[r2SCAN+D3(BJ)] Sn4S5SeTe2 (space group Pm), Br substituting for S (site 5 of 5), 1 in 10: lattice parameter a = 6.616 Å, b-axis length = 3.826 Å, lattice constant c = 12.46 Å, mean dopant-site bond length (CN = 3) = 2.914 Å, relative change in volume per atom = 2.472 %
[DFT-r2SCAN] La2RuNi3 (space group R-3m): lattice parameter a = 5.151 Å, lattice constant c = 13.12 Å
[DFT-PBEsol] tetragonal Ga9ZnMg2 (space group No. 123), Cd_Mg, 1 in 4: lattice parameter a = 4.137 Å, lattice constant c = 12.36 Å, mean dopant-site bond length (CN = 12) = 2.957 Å, relative change in volume per atom = 1.103 %
[DFT-HSE06] orthorhombic Mg2SiO4 (space group No. 36), Cu_Mg (4-fold site), 1 in 20: lattice parameter a = 2.756 Å, b-axis length = 9.383 Å, lattice constant c = 9.382 Å, mean dopant-site bond length (CN = 4) = 1.971 Å, relative change in volume per atom = 0.268 %
[DFT-HSE06] orthorhombic ScY3O6 (space group No. 36), Hf_Sc, 1 in 4: lattice parameter a = 8.944 Å, b-axis length = 10.92 Å, lattice constant c = 5.528 Å, mean dopant-site bond length (CN = 5) = 2.050 Å, relative change in volume per atom = 0.625 %
[DFT-r2SCAN] TaIrAl (space group P-62m), Mn substituting for Ir (next to 6 Al, 2 Ir and 3 Ta), 1 in 9: lattice parameter a = 7.396 Å, lattice constant c = 2.926 Å, mean dopant-site bond length (CN = 11) = 2.652 Å, relative change in volume per atom = -0.784 %
[DFT-r2SCAN] Sr2ZnO3 (space group C2/c), Al substituting for Zn, 1 in 4: lattice parameter a = 5.508 Å, b-axis length = 11.06 Å, lattice constant c = 11.96 Å, mean dopant-site bond length (CN = 4) = 1.771 Å, relative change in volume per atom = 0.465 %
[DFT-r2SCAN] monoclinic WZnO4, Ru_W, 1 in 4: lattice parameter a = 4.665 Å, b-axis length = 5.662 Å, lattice constant c = 4.950 Å, mean dopant-site bond length (CN = 6) = 1.926 Å, relative change in volume per atom = -0.562 %
[r2SCAN+D3(BJ)] monoclinic Sb2AsS2 (space group No. 12), Ta_Sb (5-fold site), 1 in 12: lattice parameter a = 11.22 Å, b-axis length = 3.875 Å, lattice constant c = 12.37 Å, mean dopant-site bond length (CN = 5) = 2.402 Å, relative change in volume per atom = 0.412 %
[DFT-r2SCAN] Mg2IrAl3 (space group P63/mmc): lattice parameter a = 5.225 Å, lattice constant c = 8.436 Å, ρ_calc = 5.358 g cm⁻³, average nearest-neighbour interatomic distance = 2.721 Å, shortest nearest-neighbor distance = 2.582 Å
[DFT-r2SCAN] ZrHf2S4Se2, Nb_Zr in a sheet, 1 in 4: lattice parameter a = 6.386 Å, b-axis length = 11.05 Å, thickness between the outermost atoms = 3.242 Å, mean dopant-site bond length (CN = 6) = 2.557 Å, relative variation of the area per atom = -0.965 %
[DFT-PBEsol] CdK2GeSe4, thin film exposing the (100) face, about 8 Å thick (on the ordered crystal's own axes): lattice parameter a = 7.536 Å, b-axis length = 8.438 Å, average nearest-neighbour interatomic distance = 2.601 Å, thickness between the outermost atoms = 6.369 Å